1. zinc indium tin phosphide ZnIn2SnP4 (space group I-42m, #121), (101) face: r2SCAN surface energy 0.84 J/m2
2. zinc-blende GaAs (space group F-43m), (110) surface: r2SCAN surface energy 0.72 J/m2; vs experimental value: surface energy 0.86 J/m² (zinc-blende, (110) face)
3. PbHg4Zn4Sn3O16 (space group P2), (110) surface: r2SCAN surface energy 0.82 J/m2
4. magnesium indium tin nitride MgIn2SnN4 (space group Pmn21, #31), (230) face: r2SCAN surface energy 1.55 J/m2
5. Ti-Ru-Bi compound Ti5Ru6Bi2 (space group I4/mmm, #139), (001) face: r2SCAN surface energy 0.07 J/m2
6. pyrochlore Tl2Ge2O7(211): r2SCAN surface energy 1.15 J/m2
7. beryllium gallium tin phosphide BeGa2SnP4 (space group I-42m, #121), (211) face: r2SCAN surface energy 1.05 J/m2
8. PbHg4CdZn3Sn3O16(001) (space group P2, #3): r2SCAN surface energy 0.76 J/m2
9. Hf6ZrSnO16 (space group P-42m), (101) surface: r2SCAN surface energy 1.43 J/m2
10. TaNb6W3 (space group P21/m), (10-2) surface: r2SCAN surface energy 2.61 J/m2
11. indium monosulfide(211) (space group Fm-3m, #225): r²SCAN+rVV10 (remark: perhaps lowered by a distortion) surface energy 0.13 J/m2
12. Mg2Zn2InNS4 (space group P3m1), (0001) surface: r2SCAN surface energy 1.39 J/m2
13. β-tridymite silica(11-22): r2SCAN surface energy 1.97 J/m2; vs experimental value: SiO2 (phase not stated): mean surface energy 0.287 J/m² (surface free energy in vacuo)
14. Gd3MgO (space group Pm-3m), (111) surface: r2SCAN surface energy 0.90 J/m2
15. Mg-Pd compound MgPd2 (space group I4/mmm, #139), (001) face: r2SCAN surface energy 1.54 J/m2
16. HoCoNi2B2 (space group Cmmm), (201) surface, no spin: LDA surface energy 2.44 J/m2